{"formula": "Ag1 Pd2 Sr2", "sg": "No. 71", "xc": "HISS", "V/N [Å^3/atom]": 25.1}